Computed values

- the gas-phase dissociative electron attachment e⁻ + ScH(NMe2)2 → ScH(NMe2)⁻ + NMe2: CCSD(T)//ωB97X-D3(BJ) (remark: not checked against measurements; spin-contaminated) thermochemical threshold energy at 0 K 3.29 eV
- cuprous oxide (Pn-3m, #224), Cl incorporated on the O sublattice paired with Zn incorporated on the Cu sublattice (Cl_{O}–Zn_{Cu}), lowest-energy structure taken separately for each charge: DFT-HSE06 (remark: the supercell may bias an open shell's anisotropy; not checked against measurements) change in formation energy at a hydrostatic volume change of -1.5% (charge +1, Fermi level at the valence band top) 227 meV, change in formation energy at a hydrostatic volume change of +1.5% (charge +1, Fermi level at the valence band top) -230 meV, change in formation energy at -2% biaxial strain in the (001) plane in the most favourable orientation (charge +1, Fermi level at the valence band top) 43 meV, change in formation energy at +2% biaxial strain in the (001) plane in the most favourable orientation (charge +1, Fermi level at the valence band top) -51 meV, change in formation energy at -1% strain under uniaxial stress along [110] in the most favourable orientation (charge +1, Fermi level at the valence band top) 14 meV, change in formation energy at +1% strain under uniaxial stress along [110] in the most favourable orientation (charge +1, Fermi level at the valence band top) -11 meV
- layered hexagonal (held flat) GaN with Zn on 16.7% of the cation sites and Ti on 16.7% of the cation sites, clamped to the wurtzite phase's (0001) plane at -2% biaxial strain, one quasi-random Ga32Zn8Ti8N48 cell: HSE06 on r2SCAN+rVV10 geometries (remark: not checked against measurements) energy relative to the wurtzite film 519.8 meV per formula unit
- rutile SnO2 (P42/mnm), Ga on Sn's site next to Sb on Sn's site, charge +1, spin 1/2, about Cs symmetry, nucleus: Ga with 6 O at 1.96 to 2.16 Å, part of the defect, 2.16 Å from the atom with the most spin: DFT-HSE06 quadrupole coupling eQVzz/h of ⁶⁹Ga 21.4 MHz, field-gradient asymmetry η 0.23, net spin on the atom (in its Voronoi cell) -0.007 electrons, net s spin on the atom (in its PAW sphere) -0.002 electrons, net p spin on the atom (in its PAW sphere) -0.004 electrons, net d spin on the atom (in its PAW sphere) -0.001 electrons
- monoclinic zirconia, As incorporated on the Zr sublattice (As_{Zr}), spin-polarized, total moment 1 μB at charge state 0 and 0 μB at charge state -1: DFT-r2SCAN (remark: one charge is never the lowest (negative U); such energies were too low in their lab check) vertical emission energy if radiative (electron capture at charge 0) 1.89 eV, vertical photoionization energy (electron release from charge -1) 3.78 eV
- InAlP2:Be (P-4m2, [Be] = 3.4×10²⁰ cm⁻³, 3.12% of Al sites), ordered alloy phase, periodic dopants in the neutral charge state, lattice vectors of the r2SCAN-relaxed undoped host: DFT-r2SCAN (remark: the same calculation in HSE06 missed its lab check) change from spin-orbit coupling in the optical effective mass (undoped host with as many holes in rigid bands) 3 %
- a-Si3N4 with NH2 and NH surface densities of 4.3 and 4.3 nm⁻², band of the antisymmetric N-H stretch of hydrogen-bonded NH2 bonded to Si (one mode per cell) at the reacting site after the step N-H* + HfCl4 → N-HfCl3* + HCl, cell area 1.2 nm²: rev-vdW-DF2 (remark: one small patch, and a learned potential made the glass; the product may have lower forms) mean length of the stretching bonds 1.017 Å
- clean nickel (111) surface, ordered monolayer of the carboxylic acid C13H26O2 (R-COOH → RCOO* + ½ H2, R = dodecyl), surface density 4.81 molecules per nm², 1 in each cell: rev-vdW-DF2 (remark: this kind of calculation missed its lab check; such changes were mostly too negative) change in work function on coating -1.55 eV
- amorphous In-Ga oxide (In:Ga = 2:1), In atom (bonded to 5 O; to 6 O without the defect; 2.60 Å from the defect) at interstitial H (charge -1; as H on metal; nearest metals Ga at 1.6 Å, In at 2.1 Å, In at 2.6 Å, In at 3.2 Å and In at 3.5 Å): LAK on r2SCAN geometries (remark: such values missed their lab check, which had only other elements; a learned potential made the glass; usually not the lowest form at this charge; the sign means little, as η is near 1) quadrupole coupling C_Q of ¹¹⁵In -314 MHz
- reaction Si(OH)3-OSn(OH)3 + HF (aqueous Si–O cleavage, Sn silicate cluster model), plus 3 explicit H2O, etchant conc. 1 M, proceeding associatively: ωB97M-V/SMD//B3LYP-D4 (remark: this method missed its lab check; the metal has fewer neighbors than in many solids, so may react far more easily than its film; the metal may hold too few waters; forms with a further bridge, which can be much lower, were left out) gas-phase electronic part of the Gibbs energy barrier at 25 °C -14.3 kJ/mol, zero-point part of the Gibbs energy barrier at 25 °C -3.5 kJ/mol, thermal enthalpy part of the Gibbs energy barrier at 25 °C -5.3 kJ/mol, entropic (-TΔS) part of the Gibbs energy barrier at 25 °C 11.5 kJ/mol
- amorphous In-Ga oxide (In:Ga = 3:1), O atom (bonded to 3 In and 1 Ga; 2.59 Å from the defect) at interstitial H (charge +1; as a hydroxyl; nearest metals Ga at 2.4 Å, In at 2.6 Å, In at 2.7 Å, In at 2.8 Å and In at 3.1 Å): DFT-r2SCAN (remark: not checked against measurements; a learned potential made the glass; without the cell's charged background, about 0.2 eV higher per unit of positive charge; with the core hole its sign may differ) initial-state O 1s binding-energy shift (relative to its element's mean in the defect-free film) -0.33 eV, initial-state O 1s binding-energy shift (relative to the same atom without the defect) 0.12 eV
- amorphous Ga-Zn-O with Ga:Zn = 1:5, Zn atom (bonded to 4 O; 2.92 Å from the defect) at an O vacancy (charge 0; the missing O was bonded to 4 Zn; nearest metals Zn at 1.3 Å, Zn at 1.7 Å, Zn at 1.8 Å, Zn at 2.9 Å and Zn at 3.5 Å): DFT-r2SCAN (remark: such values missed their lab check; a learned potential made the glass) quadrupole coupling C_Q of ⁶⁷Zn 23.6 MHz, field-gradient asymmetry η 0.51
- amorphous In-Zn-O with In:Zn = 1:1, In atom (bonded to 6 O; 2.79 Å from the defect) at interstitial H (charge -1; as a hydroxyl; nearest metals Zn at 2.5 Å, Zn at 2.7 Å, In at 2.8 Å, In at 2.8 Å and In at 3.0 Å): HSE06 on r2SCAN geometries (remark: such values missed their lab check, which had only other elements; a learned potential made the glass; it may ionize in a larger cell; metals trap two of the electrons, and in HSE06 such forms are almost never as stable as charge +1) quadrupole coupling C_Q of ¹¹⁵In 179 MHz
- decomposition of (CH3)3CN* to CH3C(CH2)(CH3)N* + H* over silicon-terminated tetragonal MoSi2(112) with preadsorbed nitrogen (7.3 atoms/nm²), surface cell area 1.24 nm²: harmonic transition-state theory on rev-vdW-DF2 (remark: this method missed its lab check on clean surfaces' barriers; the surface itself rearranges; an adsorbed state may be short-lived; the layer has a lower arrangement that the search missed; may include a further rebuilding of the surface) log10 of the forward rate constant in s⁻¹ (200 °C) -4.6, log10 of the forward rate constant in s⁻¹ (300 °C) -1.6, log10 of the forward rate constant in s⁻¹ (400 °C) 0.6
- H-covered AlN(0001), reaction GaCl(g) + H* → GaHCl* (insertion in a surface bond) at a surface Al atom, H on three top atoms in four, 1.00 nm² cell: r2SCAN+rVV10 (remark: not checked against measurements; other bonds change too) reaction energy (from the separated reactants to the product) -2.48 eV
- bond-breaking step HCHO* → HCO* + H* on chlorine-precovered iridium (111), 7.8 Cl nm⁻², surface cell area 1.03 nm²: harmonic transition-state theory on optB88-vdW//rev-vdW-DF2 (remark: the same calculation in rev-vdW-DF2 missed its lab check on clean surfaces' barriers; the layer rearranges into a higher form than its reference, and a lower one may exist; the search may have missed a lower arrangement of the layer; any barrier to entering the layer is left out) log10 of the reaction probability per collision from the gas (300 °C, if the layer doesn't block it) -4.4